First-principles data

AlN(0001) covered with H, neutral Y atom on Al's site, 3/4 of top-layer atoms capped by H, 1.00 nm² supercell by r²SCAN+rVV10 (remark: includes a rearrangement of the surface; its k-points omit Γ, so the gap may be too wide) => calculated gap of the thin slab with its surface states (with Y in the third atomic layer) 3.83 eV, calculated gap of the thin slab with its surface states (with Y in the fifth atomic layer) 3.81 eV
bare GaAs(110) slab, etch step (*As)2(*AsH)GaF → the surface without it + GaF(g) (GaF leaving; once the site has reacted with 1 HF), 1.35 nm² slab model by r²SCAN+rVV10 (remark: its k-points omit Γ, so the gap may be too wide) => calculated electronic band gap of the thin slab prior to the step, with surface states included 1.71 eV, calculated E_LUMO − E_HOMO of the reacted thin slab (surface states counted, any gas product removed) 1.36 eV
GaP(110) slab, otherwise clean, reaction AsH2C(CH3)3(g) + CH3* → AsHC(CH3)3* + CH4(g) (exchange with a surface group; the molecule's H atom bonds to the surface group's C atom, and the rest of the molecule stays on the surface) at a surface Ga atom, an adjacent P capped with H, A_cell = 1.25 nm² by HSE06-D3(BJ)//r²SCAN+rVV10 (remark: its k-points omit Γ, so the gap may be too wide) => calculated thin-slab band gap with surface states for the starting surface 2.38 eV, ε_HOMO of the starting slab relative to the vacuum level -5.88 eV, vacuum-referenced LUMO level of the slab prior to the reaction -3.50 eV, calculated thin-slab band gap including surface states at the transition state 2.44 eV, calculated thin-slab band gap with surface states for the product surface after any gaseous product has desorbed 2.06 eV, highest occupied level of the slab relative to the vacuum level after the reaction and removal of any gaseous product -5.55 eV
α-cristobalite SiO2(101) surface with 4.9 single silanol groups/nm², reaction O-Al(OMe)2* + H2O → O-Al(OH)(OMe)* + MeOH (co-reactant's ligand exchange; following O-H* + Al(OMe)3 → O-Al(OMe)2* + MeOH; the grafted Al is bonded to one O and one OH of the surface), lateral cell size 1.63 nm² by r²SCAN+rVV10 => calculated thin-slab band gap with surface states for the starting surface 4.95 eV, calculated thin-slab band gap including surface states at the transition state 5.22 eV, calculated thin-slab band gap with surface states for the product surface after any gaseous product has desorbed 5.44 eV
otherwise hydrogen-terminated Si(110) surface, reaction Ge2H5* + H* → GeH2* + GeH4(g) (elimination from an adsorbed fragment; the group's GeH3 leaves with the other site's H, and its Ge atom bonds to that site) at two bonded surface atoms (Si-Ge2H5 and Si-H), lateral cell size 1.25 nm² by HSE06-D3(BJ)//r²SCAN+rVV10 (remark: its k-points omit Γ, so the gap may be too wide) => calculated thin-slab band gap with surface states for the starting surface 2.49 eV, ε_HOMO of the starting slab relative to the vacuum level -5.57 eV, vacuum-referenced LUMO level of the slab prior to the reaction -3.07 eV, calculated thin-slab band gap with surface states for the product surface after any gaseous product has desorbed 2.35 eV, highest occupied level of the slab relative to the vacuum level after the reaction and removal of any gaseous product -5.33 eV, lowest unoccupied orbital energy of the slab on the vacuum scale after the step, once any gaseous product has left -2.97 eV
Ge(111):H (1 H per top Ge), etch step (*Ge)GeH3 + HF(g) → *GeH + GeH3F(g) (HF breaking the last Ge-Ge back bond), 1.25 nm² slab model by HSE06-D3(BJ)//r²SCAN+rVV10 (remark: its k-points omit Γ, so the gap may be too wide) => calculated electronic band gap of the thin slab prior to the step, with surface states included 1.82 eV, position of the slab's highest filled level prior to reaction, with the vacuum level set to zero -4.85 eV, E_LUMO − E_vac of the slab before reaction -3.04 eV, calculated band gap of the thin slab at the transition state, including surface states 1.82 eV, calculated E_LUMO − E_HOMO of the reacted thin slab (surface states counted, any gas product removed) 1.82 eV, highest occupied energy level of the slab relative to vacuum after the reaction step and removal of any gaseous product -4.87 eV
β-Si3N4(0001) with 6.0 NH and 6.0 Si-H per nm², etch step (*N)2(*NH)SiH + HF(g) → (*N)2(*NH)SiF + H2(g) (HF replacing H), 1.50 nm² slab model by HSE06-D3(BJ)//r²SCAN+rVV10 => calculated electronic band gap of the thin slab prior to the step, with surface states included 4.91 eV, position of the slab's highest filled level prior to reaction, with the vacuum level set to zero -5.74 eV, E_LUMO − E_vac of the slab before reaction -0.83 eV, calculated band gap of the thin slab at the transition state, including surface states 4.97 eV, calculated E_LUMO − E_HOMO of the reacted thin slab (surface states counted, any gas product removed) 4.94 eV, highest occupied energy level of the slab relative to vacuum after the reaction step and removal of any gaseous product -5.87 eV
Si0.5Ge0.5(100)-(2×1), with one H on each dimer atom, etch step (*Ge)2(*GeH)SiF + HF(g) + H2O(g) → (*Ge)(*GeH)SiF2 + *GeH + H2O(g) (HF breaking the Si-Ge back bond, with H2O as the proton's relay), at the Si that starts bonded to F at 1.61, Ge at 2.38, Ge at 2.39 and Ge at 2.45 Å, whose 2.39 Å bond breaks, 1.22 nm² cell by r²SCAN+rVV10 (remark: its k-points omit Γ, so the gap may be too wide; one random arrangement of the alloy; the saddle covers only a later part of the step) => calculated band gap of the thin slab at the transition state, including surface states 1.47 eV
bare monoclinic ZrO2(001) slab, etch step *Zr + *OH + HBr(g) → *Zr-Br + H2O(g) (HBr turning OH into H2O; once the site has reacted with 1 HBr), 1.07 nm² slab model by HSE06-D3(BJ)//r²SCAN+rVV10 (remark: the path doesn't form the gaseous product; the surface is metastable, as it has a lower form) => calculated band gap of the thin slab at the transition state, including surface states 4.16 eV
bare bixbyite Y2O3(111), etch step PF3(g) → F (on 3 Y) + PF2 (on 1 O and 1 Y) (PF3 breaking its P-F bond), 1.94 nm² cell by HSE06-D3(BJ)//r²SCAN+rVV10 => calculated electronic band gap of the thin slab prior to the step, with surface states included 4.36 eV, position of the slab's highest filled level prior to reaction, with the vacuum level set to zero -6.38 eV, E_LUMO − E_vac of the slab before reaction -2.01 eV, calculated electronic band gap of the product-adsorbed thin slab, with surface states included 4.39 eV
AlN(000-1) covered with H, reaction InCH3(g) + H* → InH(CH3)* (insertion in a surface bond) at a surface N atom, 3/4 of top-layer atoms capped by H, 1.00 nm² supercell by HSE06-D3(BJ)//r²SCAN+rVV10 (remark: its k-points omit Γ, so the gap may be too wide) => calculated thin-slab band gap with surface states for the starting surface 4.06 eV, ε_HOMO of the starting slab relative to the vacuum level -4.77 eV, vacuum-referenced LUMO level of the slab prior to the reaction -0.71 eV, calculated thin-slab band gap including surface states at the transition state 2.82 eV, calculated final-state thin-slab band gap (products adsorbed, surface states included) 4.29 eV
mono-H-terminated diamond(100)-(2×1) with one H per dimer atom, etch step (*C)2(*CH)CH + HCl(g) → (*C)(*CH)CHCl + *CH (HCl breaking the C-C back bond), 1.01 nm² slab model by r²SCAN+rVV10 (remark: its k-points omit Γ, so the gap may be too wide) => calculated electronic band gap of the thin slab prior to the step, with surface states included 4.36 eV, calculated band gap of the thin slab at the transition state, including surface states 2.17 eV, calculated electronic band gap of the product-adsorbed thin slab, with surface states included 4.15 eV
clean (110) face of GeO2 in the tetragonal rutile structure, etch step (*O)GeCl4 → the surface without it + GeCl4(g) (GeCl4 leaving; once the site has reacted with 4 HCl), 1.07 nm² slab model by HSE06-D3(BJ)//r²SCAN+rVV10 (remark: sensitive to the slab's thickness) => calculated electronic band gap of the thin slab prior to the step, with surface states included 2.61 eV, position of the slab's highest filled level prior to reaction, with the vacuum level set to zero -8.46 eV, E_LUMO − E_vac of the slab before reaction -5.85 eV, calculated E_LUMO − E_HOMO of the reacted thin slab (surface states counted, any gas product removed) 3.54 eV, highest occupied energy level of the slab relative to vacuum after the reaction step and removal of any gaseous product -8.12 eV, lowest unoccupied orbital energy ε_LUMO of the slab relative to E_vac (post-step, any volatile product removed) -4.58 eV
hydroxylated α-Al2O3(0001), with 15.3 bridging OH per nm², reaction O-H* + O-Ta(NtBu)(NEt2)2* → (O)2Ta(NtBu)(NEt2)* + HNEt2 (later ligand exchange; following O-H* + Ta(NtBu)(NEt2)3 → O-Ta(NtBu)(NEt2)2* + HNEt2; the grafted Ta is bonded to one O and two OH of the surface), 1.37 nm² cell by HSE06-D3(BJ)//r²SCAN+rVV10 => calculated thin-slab band gap with surface states for the starting surface 4.30 eV, ε_HOMO of the starting slab relative to the vacuum level -5.22 eV, vacuum-referenced LUMO level of the slab prior to the reaction -0.91 eV, calculated thin-slab band gap including surface states at the transition state 4.60 eV, calculated thin-slab band gap with surface states for the product surface after any gaseous product has desorbed 4.52 eV, highest occupied level of the slab relative to the vacuum level after the reaction and removal of any gaseous product -5.56 eV
bare In0.5Ga0.5As(110) slab, etch step *Ga + *AsH2 + HF(g) → *Ga-F + AsH3(g) (HF turning AsH2 into AsH3, with its F going to Ga; once the site has reacted with 2 HF), 1.46 nm² slab model by HSE06-D3(BJ)//r²SCAN+rVV10 (remark: its k-points omit Γ, so the gap may be too wide; the alloy is an ordered stand-in) => calculated electronic band gap of the thin slab prior to the step, with surface states included 2.05 eV, position of the slab's highest filled level prior to reaction, with the vacuum level set to zero -5.57 eV, E_LUMO − E_vac of the slab before reaction -3.51 eV, calculated E_LUMO − E_HOMO of the reacted thin slab (surface states counted, any gas product removed) 2.01 eV, highest occupied energy level of the slab relative to vacuum after the reaction step and removal of any gaseous product -5.93 eV, lowest unoccupied orbital energy ε_LUMO of the slab relative to E_vac (post-step, any volatile product removed) -3.92 eV
amorphous Si2N2O terminated with 1.7 NH2, 3.4 OH and 3.4 NH groups per nm², etch step (*N)(*O)2Si(NH2) + HF(g) → (*N)(*O)SiF(NH2) + *OH (HF breaking the Si-O back bond, with a neighbouring group of the surface as the proton's relay), at the Si atom initially bonded to two O (1.63, 1.64 Å) and two N (1.71, 1.72 Å), 1.63 Å bond cleaved, 1.18 nm² surface cell by r²SCAN+rVV10 (remark: its edge-sharing tetrahedra may be unusually reactive; one patch of a glass that a learned potential made; one site of one small amorphous model; the surface is metastable, as it has a lower form) => calculated electronic band gap of the product-adsorbed thin slab, with surface states included 4.39 eV
clean AlAs(110) surface, reaction Si2H6(g) → SiH3* + SiH3* (dissociative adsorption; SiH3 goes to the Al atom and SiH3 to the As atom) at two bonded surface atoms (bare Al and bare As), lateral cell size 1.36 nm² by HSE06-D3(BJ)//r²SCAN+rVV10 (remark: its k-points omit Γ, so the gap may be too wide) => calculated thin-slab band gap with surface states for the starting surface 2.20 eV, ε_HOMO of the starting slab relative to the vacuum level -6.00 eV, vacuum-referenced LUMO level of the slab prior to the reaction -3.81 eV, calculated thin-slab band gap including surface states at the transition state 1.84 eV, calculated final-state thin-slab band gap (products adsorbed, surface states included) 2.29 eV
pristine (111) facet of bixbyite-phase In2O3, etch step *OH + *OH → *O + H2O(g) (H2O forming from OH and a neighbouring OH; once the site has reacted with 2 HCl), 1.78 nm² slab model by HSE06-D3(BJ)//r²SCAN+rVV10 (remark: the initial surface may have a lower form) => calculated electronic band gap of the thin slab prior to the step, with surface states included 2.39 eV, position of the slab's highest filled level prior to reaction, with the vacuum level set to zero -7.17 eV, E_LUMO − E_vac of the slab before reaction -4.79 eV
monoclinic HfO2(-111) hydroxylated to 2.3 terminal OH/nm² and 2.3 bridging OH/nm², reaction O-H* + SiBr4 → O-SiBr3* + HBr (first ligand exchange), lateral cell size 1.31 nm² by HSE06-D3(BJ)//r²SCAN+rVV10 => calculated thin-slab band gap with surface states for the starting surface 5.93 eV, ε_HOMO of the starting slab relative to the vacuum level -7.75 eV, vacuum-referenced LUMO level of the slab prior to the reaction -1.82 eV, calculated thin-slab band gap including surface states at the transition state 4.53 eV
hydroxylated wurtzite ZnO(0001) facet with bridging OH groups at a density of 5.6 per square nanometre, reaction O-H* + O-ZnMe* → (O)2Zn* + CH4 (later ligand exchange; following O-H* + ZnMe2 → O-ZnMe* + CH4; the grafted Zn is bonded to one O and one OH of the surface), lateral cell size 1.08 nm² by r²SCAN+rVV10 (remark: may be largely strain; the polar slab has an unscreened field) => calculated thin-slab band gap with surface states for the product surface after any gaseous product has desorbed 1.46 eV
clean (010) face of beta-Ga2O3, etch step PF3(g) → F (on 2 Ga) + PF2 (on 1 Ga and 1 O), with the surface's Ga-O parted (PF3 breaking its P-F bond), 1.37 nm² slab model by HSE06-D3(BJ)//r²SCAN+rVV10 (remark: the saddle covers only a later part of the step; the surface is metastable, as it has a lower form) => calculated band gap of the thin slab at the transition state, including surface states 3.08 eV
clean GaP(110) surface, reaction Be (adatom) + Ga (top layer) → Be (top layer) + Ga (adatom) (incorporation of an adatom), lateral cell size 1.25 nm² by HSE06-D3(BJ)//r²SCAN+rVV10 (remark: its k-points omit Γ, so the gap may be too wide) => calculated gap of the thin slab with its surface states (with Be as an adatom) 1.88 eV, highest occupied level of the slab (with Be as an adatom, relative to vacuum) -5.48 eV, lowest unoccupied level of the slab (with Be as an adatom, relative to vacuum) -3.60 eV, calculated gap of the thin slab with its surface states (with Be in the top layer, and the Ga atom that it displaced as an adatom nearby) 2.13 eV, highest occupied level of the slab (with Be in the top layer, and the Ga atom that it displaced as an adatom nearby, relative to vacuum) -5.62 eV, lowest unoccupied level of the slab (with Be in the top layer, and the Ga atom that it displaced as an adatom nearby, relative to vacuum) -3.48 eV
H-covered diamond(111), neutral N atom on C's site, lateral cell size 0.88 nm² by HSE06-D3(BJ)//r²SCAN+rVV10 (remark: a carrier lies partly on the slab's underside; its k-points omit Γ, so the gap may be too wide) => calculated gap of the thin slab with its surface states (with N in the top atomic layer, without that site's H) 3.47 eV, highest occupied level of the slab (with N in the top atomic layer, without that site's H, relative to vacuum) -4.32 eV, lowest unoccupied level of the slab (with N in the top atomic layer, without that site's H, relative to vacuum) -0.85 eV
clean (110) face of SnO2 in the tetragonal rutile structure, etch step *OH + *OH → *O + H2O(g) (H2O forming from OH and a neighbouring OH; once the site has reacted with 2 HF), 1.29 nm² slab model by HSE06-D3(BJ)//r²SCAN+rVV10 (remark: sensitive to the slab's thickness; the initial surface may have a lower form) => calculated electronic band gap of the thin slab prior to the step, with surface states included 2.45 eV, position of the slab's highest filled level prior to reaction, with the vacuum level set to zero -8.78 eV, E_LUMO − E_vac of the slab before reaction -6.32 eV